Computed values

orthorhombic perovskite CaHfO3, (010) slab by band alignment in G0W0 (on r²SCAN's bands) (remark: from the mean of two faces 1.5 eV apart; about 1.2 eV more on a face of like energy) -> IP (G0W0) 6.94 eV, G0W0 electron affinity 0.02 eV
SrZn2P2 in P-3m1, No. 164 by an optimally tuned hybrid (PBE-based) -> tuned amount of Fock exchange in the short range 20.5 %, ⟨r²⟩ − ⟨r⟩² of the Wannier function used for tuning 3.81 Å²
In2TeSe in P-3m1 by r²SCAN+rVV10 -> crystal density 5.55 g/cm^3, energy relative to competing phases 19 meV per atom, cohesive energy 3.15 eV/atom
CuAlSnS4 in P4_122, No. 91 by r²SCAN+rVV10 -> volume 19 A^3/atom